## Zn₂Pb₃Se₅ (R3m)
r2SCAN+rVV10 results
remark: without LO-TO splitting
highest optical phonon frequency at Γ: 241 1/cm

## SnGeSi₃ (R3m)
PET-OMat-S (machine-learned potential) results
remark: without LO-TO splitting
highest optical phonon frequency at Γ: 459 1/cm

## FeC₂N₂S₂ (C2/m), [100] axis strained uniaxially by +1.5%
r2SCAN+rVV10 results
remark: not the ground state; without LO-TO splitting
highest optical phonon frequency at Γ: 2150 1/cm

## CaCu2Te2 (P-3m1)
r2SCAN results
remark: without LO-TO splitting
highest optical phonon frequency at Γ: 193 1/cm

## GaSbNP (P3m1), on the lattice of GaAlNP
PET-OMAD-S (machine-learned potential) results
remark: without LO-TO splitting
highest optical phonon frequency at Γ: 624 1/cm

## ThBaRb₂Se₄ (P2/m)
PET-OMat-S (machine-learned potential) results
remark: without LO-TO splitting
highest optical phonon frequency at Γ: 160 1/cm

## Sn₂Cu (Fm-3m), in the IrSn₂ lattice
HSE06 results
remark: without LO-TO splitting
highest optical phonon frequency at Γ: 143 1/cm

## Nb₂TiBaO₈ (P-3m1)
PBEsol results
remark: without LO-TO splitting
highest optical phonon frequency at Γ: 946 1/cm

## Zn₆NbZrY₄ (C2/m)
SevenNet-l3i5 (machine-learned potential) results
remark: without LO-TO splitting
highest optical phonon frequency at Γ: 185 1/cm

## CoGe₂ (Cmce)
r2SCAN results
remark: without LO-TO splitting
highest optical phonon frequency at Γ: 294 1/cm

## Ga₈PAs₃Sb₄ (R3m)
PET-MAD-S 1.6 (machine-learned potential) results
remark: without LO-TO splitting
highest optical phonon frequency at Γ: 355 1/cm

## CuAu-type InCuTe₂
PBEsol results
remark: without LO-TO splitting
highest optical phonon frequency at Γ: 177 1/cm